{"formula": "PbCdSTe", "sg": "R3m", "case": "at 0.5 GPa", "xc": "MACE-MPA-0 (machine-learned potential)", "volume [Å³/atom]": 27.7}